Task: estimate the HSE result for the silicon vacancy (VSi) in sinoite (N₂OSi₂) (net magnetization 0 μB (q = -2), 1 μB (q = -3), metastable geometry for q = -2) (remark: a lower electronic state was found; other motions may carry the capture; the carrier changes its orbital on the way; one vibration describes it poorly; such barriers missed their lab check, and real ones can be far lower).
Answer: Marcus capture barrier (hole capture at charge -3) 0.05 eV

Task: estimate the HSE06 + Boltzmann transport with a constant mean free path result for MnP-type PdSi [Pnma, #62] (at the r2SCAN equilibrium geometry, lattice constants ordered b < a < c) (remark: the same calculation in r2SCAN missed its lab check).
Answer: apparent carrier density from the size of the mean Hall coefficient at 295 K 5.91 ×10²² cm⁻³ and Hall mobility at 295 K per nm of mean free path 0.771 cm²/(V s)

Task: estimate the r2SCAN with semicore states result for an In atom (bonded to 6 O at 2.12 to 2.26 Å) in amorphous multicomponent oxide with In, Ga and Zn cations in a mole ratio of 5:1:6 (melt-quench model no. 4, without defects) (remark: such values missed their lab check, which had only other elements; a learned potential made the glass).
Answer: quadrupole coupling C_Q of ¹¹⁵In -183 MHz

Task: estimate the r2SCAN+rVV10 result for monoclinic P21/c Hf₀.₅Zr₀.₅O₂ with 6.25% cation-site La doping and 1.56% of O sites vacant for charge compensation (epitaxial constraint: polar phase (111), biaxial strain 0%, orientation of lowest energy for this phase, 1 SQS, Hf₁₅Zr₁₅La₂O₆₃) (remark: the monoclinic phase is strongly distorted).
Answer: mean Bader charge of La 2.12 e, mean Bader charge of Hf 2.71 e, mean Bader charge of Zr 2.67 e and mean Bader charge of O -1.35 e

Task: estimate the r2SCAN with HSE06 band edges result for tungsten incorporated on the aluminum sublattice (WAl) in Al₇BN₈ [Cm, #8] (ordered compound, not a random alloy, Wyckoff site 4b, 4 × N at d_avg = 1.90 Å) (remark: the carriers may be the host's own; a charge may not be stable).
Answer: lowest stable charge -2 e

Q: What does r2SCAN+rVV10 give for oxygen-deficient antipolar Pbca HfO₂ with cation fractions of 12.5% Gd and 6.25% Ge compensated by vacancies at 3.12% of the oxygen positions (0 GPa, Hf₂₆Gd₄Ge₂O₆₂ quasirandom supercell, single configuration) (remark: not checked against measurements; a more distorted form of the stress-free antipolar phase is lower)?
A: The energy relative to the polar Pca21 phase is 2.6 meV per formula unit.

Task: estimate the DD-RSH-CAM result for aluminum incorporated on the germanium sublattice (AlGe) in zinc blende GeSi [F4̄3m, #216] (remark: this method missed its lab check).
Answer: highest stable charge 0.00 e and lowest stable charge -1 e

Task: estimate the LAK + Boltzmann transport with a constant mean free path result for Hg [R-3m] (r2SCAN structure) (remark: not checked against measurements; the lattice has imaginary phonons at 295 K in one or more functionals).
Answer: transverse orbital magnetoresistance Δρ/ρ (averaged over three axes, with field times mean free path at 100 T nm) 0.48 %, transverse orbital magnetoresistance Δρ/ρ (averaged over three axes, with field times mean free path at 1000 T nm) 23 %, longitudinal orbital magnetoresistance Δρ/ρ (averaged over three axes, with field times mean free path at 100 T nm) 0.39 % and longitudinal orbital magnetoresistance Δρ/ρ (averaged over three axes, with field times mean free path at 1000 T nm) 17 %

Q: What does r2SCAN+rVV10 give for hexafluorobutadiene adsorbed on Si(100)-(2×1), with one NH2 and one H on each dimer, and every NH2 on the same side of the row (non-dissociative adsorption, θ = 0.85 nm⁻²) (remark: at best metastable, as a reacted form is lower in r2SCAN+rVV10)?
A: The net Bader charge on the adsorbate is -0.04 e and the vacuum level shift on adsorption is -0.11 eV.

Task: estimate the GGA-PBEsol result for substitutional Mg (on Ti) at the (011) twin interface in Strukturbericht C54 TiSi₂ (coverage of 0.88 solute atoms per nm², with c the longest axis and a the shortest) (remark: not checked against measurements).
Answer: segregation energy from the same sort of site in bulk TiSi2 (negative if bound) (most stable site) -0.68 eV

Task: estimate the PBE0-D3(BJ) result for the gas-phase reaction Nb(NEt2)5 + NH3 → Nb(NH2)(NEt2)4 + HNEt2 (remark: not checked against measurements; the barrier from the reactants' complex may be much higher).
Answer: activation enthalpy at 298 K (one step, from separated reactants) 42.5 kJ/mol and activation entropy at 298 K and 1 bar (one step, from separated reactants) -172 J/(mol K)

Task: estimate the GGA-PBEsol result for Be-substituted rocksalt MgO (1 Be_Mg per 16-f.u. cell) ((111) film at -1% biaxial strain, space group Cm, pseudocubic axes a ≤ b ≤ c) (remark: not checked against measurements).
Answer: lattice constant a 4.174 Å, lattice constant b 4.174 Å, lattice constant c 4.187 Å, volume per formula unit 18.24 Å³ and largest deviation of a cell angle from 90° 0.7 degrees

Task: estimate the RPBE on rescaled r2SCAN geometries result for an added fluorine atom in amorphous W₂N (mean across simulation boxes, uncorrected for zero-point motion) (remark: not checked against measurements; the glass itself settled at a site, which makes this unsure; a most stable site has a host atom moved to another place, and a lower one may have been missed; a cell of the glass isn't fully settled; a learned potential made the glass).
Answer: solution energy at the most stable site (per atom, from F2 gas) -2.37 eV

Task: estimate the ωB97X-D3(BJ) result for gaseous RhOBr2 (name: dibromooxorhodium).
Answer: harmonic wavenumber (mode 1 of 6 in ascending order) 72 cm-1, harmonic wavenumber (mode 2 of 6 in ascending order) 94 cm-1, harmonic wavenumber (mode 3 of 6 in ascending order) 188 cm-1, harmonic wavenumber (mode 4 of 6 in ascending order) 278 cm-1, harmonic wavenumber (mode 5 of 6 in ascending order) 337 cm-1 and harmonic wavenumber (mode 6 of 6 in ascending order) 1061 cm-1

Task: estimate the HSE result for La on Hf's site in a stack of monoclinic HfO2(010) between Pt(111) electrodes (2.3 Å from the electrode's outer plane at interface 1, at a site bonded to 7 O, 9.4×10¹³ per cm²) (remark: one site in one model; includes another atom's leaving its site; run without spin).
Answer: number of Bader electrons that the electrode gains from the defect -0.54 and Bader charge of the La atom 2.09 e

Task: estimate the r²SCAN result for monoclinic P21/c Hf₀.₅Zr₀.₅O₂ with 12.5% cation-site B doping and 3.12% of O sites vacant for charge compensation (0 GPa, Hf₁₄Zr₁₄B₄O₆₂ quasirandom supercell, single configuration) (remark: not checked against measurements).
Answer: shortest edge of the pseudocubic cell 5.145 Å, middle edge of the pseudocubic cell 5.159 Å and longest edge of the pseudocubic cell 5.299 Å

Task: estimate the rev-vdW-DF2 with HSE06 band edges result for tantalum incorporated on the silicon sublattice (TaSi) in α-N₄Si₃ (substitutional on Wyckoff site 6c, surrounded by 4 nitrogen atoms at a mean 1.74 Å, atoms taken from and returned to the pure elements) (remark: not checked against measurements).
Answer: formation energy with Fermi level in mid gap 2.54 eV and most stable charge with Fermi level in mid gap 1 e

Q: What does HSE06 ΔSCF give for a Si atom (bonded to 4 O at 1.59 to 1.63 Å; 3.4 Å from the defect's centre; 2.5 Å into the amorphous SiO2 from the interface) at interstitial H (charge -1; 0.1 Å into the Si from the interface) in a stack of SiO₂/Si(110) stack (remark: atoms' shifts narrowly missed their lab check; one small model of the interface; the frozen core made Si's shifts 12% too large in test molecules; includes this model's interface dipole)?
A: The core-level Si 2p binding-energy shift (relative to the mean line inside the Si without the defect) is 2.67 eV.

Q: What does a collision-limit estimate on CCSD(T)//PBE0-D3(BJ) give for the gas-phase reaction Zr(NMe2)2(OH)2 → Zr(NMe2)2(OH) + OH (remark: not checked against measurements)?
A: The log10 of an upper bound on the high-pressure rate constant in s⁻¹ (200 °C) is -40.3, the log10 of an upper bound on the high-pressure rate constant in s⁻¹ (300 °C) is -30.3 and the log10 of an upper bound on the high-pressure rate constant in s⁻¹ (400 °C) is -23.3.

Q: What does r2SCAN+rVV10 give for MeOH adsorbed on bare amorphous InGaZnO4 (coverage 0.86 per nm², intact) (remark: one small patch, and a learned potential made the glass)?
A: The deformation energy of the surface is 0.28 eV, the deformation energy of the adsorbate is 0.09 eV, the interaction energy of the deformed adsorbate and surface is -1.94 eV, the nonlocal dispersion term of the adsorption energy is -0.16 eV, the zero-point energy change on adsorption is 0.06 eV and the highest harmonic wavenumber of the adsorbate is 3131 cm-1.

Q: What does transition-state theory on r2SCAN+rVV10 give for the reaction AcOH → OAc* + H* (by O-H scission; AcOH = acetic acid) on wurtzite-type CoO(0001) surface with a bridging OH coverage of 5.7 nm⁻² (model of the native oxide of Co) (surface cell area 1.40 nm², p = 10 Pa) (remark: this method missed its lab check on sticking probabilities; no saddle was found; the product can fall back, so it assumes a further step that takes 1 s)?
A: The log10 of the net rate per site in s⁻¹, ignoring competing reactions (150 °C) is 4.5, the log10 of the net rate per site in s⁻¹, ignoring competing reactions (250 °C) is 3.7, the log10 of the net rate per site in s⁻¹, ignoring competing reactions (350 °C) is 1.0 and the log10 of the net rate per site in s⁻¹, ignoring competing reactions (450 °C) is -0.9.

Q: What does DFT-LDA give for polar orthorhombic (Pca21) ZrO2 with La on 6.25% of the cation sites and compensating vacancies on 1.56% of the O sites ((001) film at -2% biaxial strain, one quasi-random Zr30La2O63 cell, single domain, axis 1 the long one and 3 along the polarization as counted from fluorite) (remark: not checked against measurements)?
A: The piezoelectric constant e31 is -0.43 C/m², the piezoelectric constant e32 is -1.97 C/m², the piezoelectric constant e15 is 0.02 C/m² and the piezoelectric constant e24 is 0.92 C/m².

Task: estimate the r2SCAN+rVV10//rev-vdW-DF2 result for the reaction Ru(C2H5)(CO)* → Ru(C2H5)* + CO* on Ru(0001) (remark: the same calculation in rev-vdW-DF2 missed its lab check).
Answer: activation barrier from the adsorbed reactant 0.32 eV

Task: estimate the optB88-vdW//rev-vdW-DF2 result for the dissociation of adsorbed AlHI into adsorbed AlI and H on the Al/Sc-terminated Al₃Sc(111) surface (remark: the same calculation in rev-vdW-DF2 missed its lab check; no saddle, as the path falls straight to the products).
Answer: energy of the proposed path's top above the adsorbed reactant 0.43 eV

Task: estimate the r2SCAN+rVV10 result for the reaction HfCl4 → HfCl3* + Cl* at a full inhibitor layer of 1,3-dimethylimidazol-2-ylidene (bound by IMe → C5H7N2* + ½ H2; 3.4 per nm²), less one molecule per cell, on pristine W(110) (A = 1.48 nm² per cell).
Answer: reacting Hf-Cl distance at the transition state 4.08 Å, reacting Hf-W distance at the transition state 3.22 Å and reacting Cl-W distance at the transition state 3.26 Å

Q: What does HISS + transition-state theory with a kT/h prefactor give for a near-interface Si dangling bond with three Si back-bonds at Al₂O₃/Si(001) (0.9 Å into the Si from interface 1, the upper (001) face of Si against Al2O3, total charge 0, reaction: Si-H + HF → Si-F + H2) (remark: one path at one site in one model; the bonds that change differ from those named; not checked against measurements)?
A: The log10 of the zero-point-corrected forward rate per second (at 125 °C) is -11.5, the log10 of the zero-point-corrected forward rate per second (at 400 °C) is -1.3, the log10 of the zero-point-corrected reverse rate per second (at 125 °C) is -12.7 and the log10 of the zero-point-corrected reverse rate per second (at 400 °C) is -2.0.

Q: What does HSE06 on r2SCAN geometries give for an O atom (bonded to 1 In, 1 Ga and 1 Zn; 3.48 Å from the defect) at interstitial H (charge +1; as a hydroxyl; nearest metals Zn at 2.5 Å, Zn at 2.6 Å, Ga at 2.7 Å, In at 2.7 Å and In at 2.9 Å) in amorphous multicomponent oxide with In, Ga and Zn cations in a mole ratio of 2:2:1 (remark: such values missed their lab check; a learned potential made the glass)?
A: The quadrupole coupling C_Q of ¹⁷O is 6.03 MHz.

Task: estimate the transition-state theory on PBEsol result for a single Mo adatom on Ni-substituted Ta(110) (Ni in 1/4 of the top layer) (remark: not checked against measurements; the added element's arrangement is assumed).
Answer: rate per path of hopping in the easiest direction (25 °C) 2.2e-15 s⁻¹, rate per path of hopping in the easiest direction (100 °C) 6.8e-10 s⁻¹, rate per path of hopping in the easiest direction (250 °C) 0.0012 s⁻¹ and rate per path of hopping in the easiest direction (400 °C) 3.5 s⁻¹

Task: estimate the HSE06-D3(BJ)//r2SCAN+rVV10 result for the reaction O-H* + O-W(NtBu)2(NMe2)* → (O)2W(NtBu)2* + HNMe2 (later ligand exchange; following O-H* + W(NtBu)2(NMe2)2 → O-W(NtBu)2(NMe2)* + HNMe2; the grafted W is bonded to one O of the surface) on amorphous SiO₂ with 4.1 OH/nm² (A = 1.45 nm² per surface cell) (remark: not checked against measurements; may be largely strain; one patch of a glass that a learned potential made).
Answer: reaction energy (to the separated products) 0.75 eV, reaction energy (to the adsorbed products, before desorption) 0.03 eV and desorption energy of the gaseous product 0.71 eV

Task: estimate the r²SCAN result for a gallium-on-nitrogen antisite defect (GaN) in wurtzite GaN (total spin moment of 1 μB in the -1 charge state and 0 μB in the -2 charge state) (remark: one charge would lose its carrier to a band).
Answer: mass-weighted displacement ΔQ between the charge states (-1/-2) 1.85 amu^½ Å and largest displacement of an atom between the charge states (-1/-2) 0.09 Å

Q: What does r²SCAN give for a freestanding 1.74 nm thick membrane with (110) surface orientation, made of Ag [Fm3̄m, #225] (number of atomic layers N = 12)?
A: The density of states at the Fermi level is 0.288 states/(eV atom).

Task: estimate the rev-vdW-DF2 result for oxygen adatom on a single layer of WSi₂N₄ in vacuum, with no substrate (remark: not checked against measurements).
Answer: formation energy when neutral (from O2 gas) 0.27 eV